formula  symmetry  functional  result
columbium  P6₃/mmc, no. 194  DFT (r2SCAN)  4d orbital population per Nb atom (occupied states) 4.2; mean energy of the filled niobium 4d states measured from the Fermi level -1.73 eV
C₁₄H₉O₁₀S₂Yb  P1̄, no. 2  r²SCAN+rVV10  2p orbital population per C atom (occupied states) 2.8; carbon 2p band centre (filled states only, valence band top at zero) -4.66 eV; 2p orbital population per O atom (occupied states) 4.8; oxygen 2p band centre (filled states only, valence band top at zero) -3.14 eV; 3p orbital population per S atom (occupied states) 1.5; sulfur 3p band centre (filled states only, valence band top at zero) -6.90 eV
Ce₂In  P6₃/mmc, no. 194  DFT (r2SCAN)  5d orbital population per Ce atom (occupied states) 2.2; mean energy of the filled cerium 5d states measured from the Fermi level -1.29 eV; 4f orbital population per Ce atom (occupied states) 1.1; mean energy of the filled cerium 4f states measured from the Fermi level -0.43 eV; 5s orbital population per In atom (occupied states) 1.1; mean energy of the filled indium 5s states measured from the Fermi level -5.20 eV
YRhIn₄Ga  P4/mmm, no. 123  DFT (r2SCAN)  4d orbital population per Y atom (occupied states) 2.4; mean energy of the filled yttrium 4d states measured from the Fermi level -2.52 eV; 4d orbital population per Rh atom (occupied states) 8.5; mean energy of the filled rhodium 4d states measured from the Fermi level -2.67 eV; 5s orbital population per In atom (occupied states) 1.1; mean energy of the filled indium 5s states measured from the Fermi level -6.03 eV
La₂CrNi₃As₄  P4̄m2, no. 115  DFT (r2SCAN)  5d orbital population per La atom (occupied states) 2.2; 4f orbital population per La atom (occupied states) 0.2; mean energy of the filled lanthanum 4f states measured from the Fermi level -2.01 eV; 3d orbital population per Cr atom (occupied states) 5.0; mean energy of the filled chromium 3d states measured from the Fermi level -2.14 eV; 3d orbital population per Ni atom (occupied states) 8.9
VNi₁₂Sb₃  P4/mmm, no. 123  DFT (r2SCAN)  3d orbital population per V atom (occupied states) 3.9; mean energy of the filled vanadium 3d states measured from the Fermi level -2.97 eV; 3d orbital population per Ni atom (occupied states) 8.9; mean energy of the filled nickel 3d states measured from the Fermi level -2.18 eV; 5s orbital population per Sb atom (occupied states) 1.6; mean energy of the filled antimony 5s states measured from the Fermi level -11.13 eV
Co5Al4Si  P4/mmm  DFT (r2SCAN)  3d orbital population per Co atom (occupied states) 8.1; mean energy of the filled cobalt 3d states measured from the Fermi level -2.10 eV; 3p orbital population per Al atom (occupied states) 2.3; mean energy of the filled aluminum 3p states measured from the Fermi level -4.54 eV; 3p orbital population per Si atom (occupied states) 2.9; mean energy of the filled silicon 3p states measured from the Fermi level -5.41 eV
Sc₃Pd₅In  P6₃/mcm, no. 193  DFT (r2SCAN)  3d orbital population per Sc atom (occupied states) 1.7; mean energy of the filled scandium 3d states measured from the Fermi level -2.56 eV; 4d orbital population per Pd atom (occupied states) 9.3; mean energy of the filled palladium 4d states measured from the Fermi level -3.32 eV; 5s orbital population per In atom (occupied states) 1.1; mean energy of the filled indium 5s states measured from the Fermi level -6.17 eV
BaLa2PdO5  P4/mbm  DFT (r2SCAN)  5p orbital population per Ba atom (occupied states) 5.9; barium 5p band centre (filled states only, valence band top at zero) -11.73 eV; 5d orbital population per La atom (occupied states) 1.2; lanthanum 5d band centre (filled states only, valence band top at zero) -2.73 eV; 4f orbital population per La atom (occupied states) 0.2; lanthanum 4f band centre (filled states only, valence band top at zero) -1.77 eV
bismuth scandium oxide  R3m, no. 160  DFT (r2SCAN)  2p orbital population per O atom (occupied states) 5.0; oxygen 2p band centre (filled states only, valence band top at zero) -1.97 eV
Pd6AuIn5  Immm  DFT (r2SCAN)  5p orbital population per In atom (occupied states) 2.1; mean energy of the filled indium 5p states measured from the Fermi level -3.85 eV
ScTiFe₄  F4̄3m, no. 216  DFT (r2SCAN)  3d orbital population per Sc atom (occupied states) 2.0; mean energy of the filled scandium 3d states measured from the Fermi level -1.98 eV; 3d orbital population per Ti atom (occupied states) 2.9; mean energy of the filled titanium 3d states measured from the Fermi level -1.81 eV; 3d orbital population per Fe atom (occupied states) 6.8; mean energy of the filled iron 3d states measured from the Fermi level -2.50 eV
Mn₂FeMoO₆  P1, no. 1  r²SCAN+U  3d orbital population per Mn atom (occupied states) 5.2; manganese 3d band centre (filled states only, valence band top at zero) -2.74 eV; 3d orbital population per Fe atom (occupied states) 5.7; iron 3d band centre (filled states only, valence band top at zero) -6.68 eV; 4d orbital population per Mo atom (occupied states) 3.5; molybdenum 4d band centre (filled states only, valence band top at zero) -5.04 eV
β-iron monoselenide  P4/nmm, no. 129  r²SCAN+rVV10  3d orbital population per Fe atom (occupied states) 6.5; iron 3d band centre (filled states only, valence band top at zero) -3.13 eV; 4p orbital population per Se atom (occupied states) 4.7; selenium 4p band centre (filled states only, valence band top at zero) -3.84 eV
CsCuO₂  Cmcm, no. 63  DFT (r2SCAN)  5p orbital population per Cs atom (occupied states) 5.9; cesium 5p band centre (filled states only, valence band top at zero) -7.55 eV; 3d orbital population per Cu atom (occupied states) 9.0; copper 3d band centre (filled states only, valence band top at zero) -3.12 eV; 2p orbital population per O atom (occupied states) 5.1; oxygen 2p band centre (filled states only, valence band top at zero) -2.51 eV
Li₂PbPaBr₈  P1̄, no. 2  r²SCAN+rVV10  6s orbital population per Pb atom (occupied states) 2.0; lead 6s band centre (filled states only, valence band top at zero) -7.98 eV; 6p orbital population per Pb atom (occupied states) 1.3; 6d orbital population per Pa atom (occupied states) 2.2; 5f orbital population per Pa atom (occupied states) 1.8; protactinium 5f band centre (filled states only, valence band top at zero) -1.24 eV
WTeSe  P6̄m2, no. 187  r²SCAN+rVV10  5d orbital population per W atom (occupied states) 5.1; tungsten 5d band centre (filled states only, valence band top at zero) -2.92 eV; 5s orbital population per Te atom (occupied states) 1.8; tellurium 5s band centre (filled states only, valence band top at zero) -11.38 eV; 5p orbital population per Te atom (occupied states) 4.1; tellurium 5p band centre (filled states only, valence band top at zero) -3.31 eV
Cs₂RbMnF₆  I4/m, no. 87  r²SCAN+U  5p orbital population per Cs atom (occupied states) 6.0; cesium 5p band centre (filled states only, valence band top at zero) -7.19 eV; 4p orbital population per Rb atom (occupied states) 6.0; rubidium 4p band centre (filled states only, valence band top at zero) -9.39 eV; 3d orbital population per Mn atom (occupied states) 4.8; manganese 3d band centre (filled states only, valence band top at zero) -3.84 eV
K3Ca(PO4)2  C2/m  DFT (r2SCAN)  3p orbital population per K atom (occupied states) 6.0; potassium 3p band centre (filled states only, valence band top at zero) -11.30 eV; 3p orbital population per P atom (occupied states) 1.0; phosphorus 3p band centre (filled states only, valence band top at zero) -4.50 eV; 2p orbital population per O atom (occupied states) 5.1; oxygen 2p band centre (filled states only, valence band top at zero) -2.29 eV
Na₂TaPN₄  I4̄, no. 82  DFT (r2SCAN)  5d orbital population per Ta atom (occupied states) 2.9; tantalum 5d band centre (filled states only, valence band top at zero) -3.42 eV; 3p orbital population per P atom (occupied states) 1.1; phosphorus 3p band centre (filled states only, valence band top at zero) -5.13 eV; 2p orbital population per N atom (occupied states) 4.3; nitrogen 2p band centre (filled states only, valence band top at zero) -2.56 eV
CsMn₂P₂  I4/mmm, no. 139  DFT (r2SCAN)  5p orbital population per Cs atom (occupied states) 6.0; mean energy of the filled cesium 5p states measured from the Fermi level -9.22 eV; 3d orbital population per Mn atom (occupied states) 5.6; mean energy of the filled manganese 3d states measured from the Fermi level -2.94 eV; 3p orbital population per P atom (occupied states) 4.3; mean energy of the filled phosphorus 3p states measured from the Fermi level -2.89 eV
La₂Sc₂Pt₂O  I4/mmm, no. 139  DFT (r2SCAN)  5d orbital population per Pt atom (occupied states) 8.9; mean energy of the filled platinum 5d states measured from the Fermi level -3.59 eV; 2p orbital population per O atom (occupied states) 4.9; mean energy of the filled oxygen 2p states measured from the Fermi level -5.97 eV
Na₃Al(PO₄)₂  C2/m, no. 12  DFT (r2SCAN)  3p orbital population per Al atom (occupied states) 0.8; aluminum 3p band centre (filled states only, valence band top at zero) -5.89 eV; 3p orbital population per P atom (occupied states) 1.1; phosphorus 3p band centre (filled states only, valence band top at zero) -5.33 eV; 2p orbital population per O atom (occupied states) 5.1; oxygen 2p band centre (filled states only, valence band top at zero) -2.98 eV
Y₆Rh₂AsTe₃  C2/m, no. 12  r²SCAN+rVV10  4p orbital population per As atom (occupied states) 4.0; mean energy of the filled arsenic 4p states measured from the Fermi level -2.84 eV; 5s orbital population per Te atom (occupied states) 1.7; mean energy of the filled tellurium 5s states measured from the Fermi level -11.98 eV; 5p orbital population per Te atom (occupied states) 4.6; mean energy of the filled tellurium 5p states measured from the Fermi level -3.58 eV
TlHgVO5  C2/c  DFT (r2SCAN)  6s orbital population per Tl atom (occupied states) 0.7; thallium 6s band centre (filled states only, valence band top at zero) -5.56 eV; 6p orbital population per Tl atom (occupied states) 0.7; thallium 6p band centre (filled states only, valence band top at zero) -3.45 eV; 5d orbital population per Hg atom (occupied states) 9.8; mercury 5d band centre (filled states only, valence band top at zero) -5.12 eV
C₉H₁₀CuN₆O  P1̄, no. 2  r²SCAN+rVV10  3d orbital population per Cu atom (occupied states) 9.3; copper 3d band centre (filled states only, valence band top at zero) -2.49 eV; 2p orbital population per C atom (occupied states) 2.7; carbon 2p band centre (filled states only, valence band top at zero) -5.53 eV; 2p orbital population per O atom (occupied states) 4.7; oxygen 2p band centre (filled states only, valence band top at zero) -4.23 eV
ScZrFe₂Ge₂C  Cm, no. 8  DFT (r2SCAN)  4s orbital population per Ge atom (occupied states) 1.4; mean energy of the filled germanium 4s states measured from the Fermi level -9.59 eV; 4p orbital population per Ge atom (occupied states) 3.2; mean energy of the filled germanium 4p states measured from the Fermi level -3.66 eV; 2p orbital population per C atom (occupied states) 3.4; mean energy of the filled carbon 2p states measured from the Fermi level -4.02 eV
YSc₁₅Zr₄  P4/mmm, no. 123  DFT (r2SCAN)  4d orbital population per Y atom (occupied states) 2.4; mean energy of the filled yttrium 4d states measured from the Fermi level -0.99 eV; 3d orbital population per Sc atom (occupied states) 1.8; mean energy of the filled scandium 3d states measured from the Fermi level -0.93 eV; 4d orbital population per Zr atom (occupied states) 3.3; mean energy of the filled zirconium 4d states measured from the Fermi level -0.94 eV
C₁₄H₁₈N₂O₃S  P1̄, no. 2  r²SCAN+rVV10  2p orbital population per N atom (occupied states) 3.5; nitrogen 2p band centre (filled states only, valence band top at zero) -6.16 eV; 3p orbital population per S atom (occupied states) 4.4; sulfur 3p band centre (filled states only, valence band top at zero) -1.23 eV
YGaTe₃  Ama2, no. 40  r²SCAN+rVV10  4d orbital population per Y atom (occupied states) 1.8; 4s orbital population per Ga atom (occupied states) 1.1; gallium 4s band centre (filled states only, valence band top at zero) -6.96 eV; 4p orbital population per Ga atom (occupied states) 1.9; 5s orbital population per Te atom (occupied states) 1.7; tellurium 5s band centre (filled states only, valence band top at zero) -10.78 eV
Tl₂HgUI₆  P1, no. 1  r²SCAN+U  5f orbital population per U atom (occupied states) 2.8; uranium 5f band centre (filled states only, valence band top at zero) -0.77 eV; 5p orbital population per I atom (occupied states) 5.2; iodine 5p band centre (filled states only, valence band top at zero) -1.29 eV
Ti₉Fe₂Ru₁₈B₈  P4/mbm, no. 127  DFT (r2SCAN)  2p orbital population per B atom (occupied states) 2.5; mean energy of the filled boron 2p states measured from the Fermi level -4.30 eV